{"formula": "GaPO4", "sg": "C2221", "case": "(011) surface", "xc": "r2SCAN meta-GGA", "ionization potential [eV]": 8.2}
{"formula": "TaSb3O7 (10-1)", "sg": "P-1", "xc": "r2SCAN+rVV10", "ionization potential [eV]": 5.2}
{"formula": "ordered GaSb0.5As0.5 (110)", "sg": "I-42d", "xc": "r2SCAN+rVV10", "ionization potential [eV]": 4.9}
{"formula": "sulvanite NbCu3Te4 (100)", "sg": "P-43m", "xc": "r2SCAN meta-GGA", "ionization potential [eV]": 4.6}